formula  space group  case  method  result  experimental value
PtHgF6 (platinum mercury fluoride)  R-3  +1.6% [0001] uniaxial strain  HSE06 hybrid DFT  a 5.252 angstrom; c-axis length 15.09 angstrom; mass density 7.043 g/cm3; mean nearest-neighbour (NN) spacing 1.987 angstrom; smallest first-neighbour distance of fluorine 1.939 angstrom; d_max from F to its first coordination shell 1.939 angstrom  unstrained PtHgF6 (LiSbF6 type, R-3): a = 5.13, c = 14.81 Å (powder), density 7.55 g/cm³ (powder)
thallium(I) telluride  P-3m1  +4.5% isotropic strain within the (0001) plane  HSE06 hybrid DFT  calculated bandgap energy 0.62 eV  -